| Formula | Space group | Functional | Remark | Result | experimental value |
|---|---|---|---|---|---|
| PdPtNiHf | Pmmm | DFT (PBEsol) | - | isotropic Poisson ratio (VRH) 0.294; longitudinal sound speed in the polycrystalline material 4.860 km/s; transverse elastic wave velocity in the polycrystal 2.625 km/s; Debye temperature from elastic wave velocities 356.3 K | - |
| TiCu | Pmma | DFT (PBEsol) | doubtful: it relaxed to a cell whose proportions differ from the given one's by over 8% | isotropic Poisson ratio (VRH) 0.347; longitudinal sound speed in the polycrystalline material 5.511 km/s; transverse elastic wave velocity in the polycrystal 2.666 km/s; Debye temperature from elastic wave velocities 373.1 K | Cu0.5Ti0.5 (alloy, amorphous): Debye temperature 326 K (calorimetric, melt-spun ribbon, from low-temperature T^3 term, pulse calorimetry); TiCu (amorphous): Poisson's ratio 0.36 (293 K) |
| CuNiRuNb | Pmmm | DFT (PBEsol) | - | isotropic Poisson ratio (VRH) 0.306; longitudinal sound speed in the polycrystalline material 6.103 km/s; transverse elastic wave velocity in the polycrystal 3.228 km/s; Debye temperature from elastic wave velocities 456.7 K | - |
| RhPdCa$_2$ | Fm$\bar{3}$m | HSE06 hybrid DFT | - | isotropic Poisson ratio (VRH) 0.340; longitudinal sound speed in the polycrystalline material 4.072 km/s; transverse elastic wave velocity in the polycrystal 2.007 km/s; Debye temperature from elastic wave velocities 244.4 K | - |
| PtMoNb$_6$ | Pm$\bar{3}$ | DFT (PBEsol) | - | isotropic Poisson ratio (VRH) 0.332; longitudinal sound speed in the polycrystalline material 5.593 km/s; transverse elastic wave velocity in the polycrystal 2.808 km/s; Debye temperature from elastic wave velocities 364.2 K | - |
| NaRbO | R$\bar{3}$m | DFT (PBEsol) | doubtful: two programs disagree under PBEsol | isotropic Poisson ratio (VRH) 0.213 | - |
| TlAuScLi | F$\bar{4}$3m | DFT (PBEsol) | - | isotropic Poisson ratio (VRH) 0.296; longitudinal sound speed in the polycrystalline material 3.712 km/s; transverse elastic wave velocity in the polycrystal 1.998 km/s; Debye temperature from elastic wave velocities 253.2 K | - |
| PtTa$_3$ | Pm$\bar{3}$n | DFT (PBEsol) | - | isotropic Poisson ratio (VRH) 0.313; longitudinal sound speed in the polycrystalline material 4.602 km/s; transverse elastic wave velocity in the polycrystal 2.400 km/s; Debye temperature from elastic wave velocities 311.3 K | - |